ZrTeSe in P-3m1 by DFT-PBEsol => 300 K nanowire resistivity for a square cross section 8 nm on a side 80.1 μΩ-cm
Bi<sub>2</sub>OS<sub>2</sub> in P4/nmm, tetragonal by r2SCAN+rVV10 => DOS effective mass of electrons m<sub>de</sub> 1.47 m_e, effective electron mass m<sub>n</sub>* in the direction of lowest mass 0.17 m_e, m*<sub>e</sub> along the heaviest axis 22.98 m_e, energy separation to the next conduction band at the CBM 0.12 eV, hole density-of-states effective mass 1.18 m_e, minimum eigenvalue of the hole effective-mass tensor 0.14 m_e
LaAgNb4O12 in Pmc21 by DFT-r2SCAN => average volume per atom 13.6 Å3/atom
ZnGeSiO<sub>5</sub> in C2/c, monoclinic by DFT-HSE06 => calculated E<sub>g</sub> (direct) 5.11 eV, ρ<sub>calc</sub> 4.76 g/cm3, E<sub>hull</sub> (compound itself excluded from the hull) 62 meV atom⁻¹
Ca2GeAsN2 in P4mm by DFT-r2SCAN => average volume per atom 16.0 Å3/atom
IrRe<sub>3</sub> in P6<sub>3</sub>/mmc, hexagonal by DFT-PBEsol => smallest principal value of the phonon-limited resistivity tensor at 300 K 11.80 μΩ-cm, resistivity anisotropy ρ<sub>max</sub>/ρ<sub>min</sub> 1.95, 300 K nanowire resistivity for a square cross section 8 nm on a side 15.9 μΩ-cm
Cu2In in Fd-3m by isotropic Eliashberg theory in r2SCAN => superconducting critical temperature T<sub>c</sub> from the isotropic Eliashberg equations 0.0 K
BaCs<sub>4</sub>I<sub>6</sub> in P4/mmm, tetragonal by r2SCAN+rVV10 => net spin moment 0.00 μ_B/atom
IrCaGe<sub>2</sub> in Immm, orthorhombic by DFT-r2SCAN => transport spin polarization (negative if minority spins dominate) 0.0 %, lowest plasma frequency ω<sub>p</sub> along any direction 1.67 eV, ħω_p (largest principal component) 4.50 eV, resistivity–mean free path product 19.9 10⁻¹⁶ Ω m², resistivity times electron mean free path along the axis where the product is smallest 12.2 10⁻¹⁶ Ω m², resistivity times electron mean free path along the axis where the product is largest 52.5 10⁻¹⁶ Ω m²
SnPd<sub>3</sub>Mg<sub>3</sub>Sb<sub>2</sub> in I-4m2, tetragonal by DFT-r2SCAN => net spin moment 0.00 μ_B/atom
CdBa<sub>2</sub>As<sub>2</sub> in Ibam, orthorhombic, temperature: 300 by Boltzmann equation in r2SCAN+rVV10 => isotropic average of the lattice thermal conductivity tensor at 300 K (Boltzmann transport, r2SCAN meta-GGA) 1.16 W/(m·K)
Ir2Te2IBr in Pmm2 by r2SCAN+rVV10 => net spin moment 0.00 μ_B/atom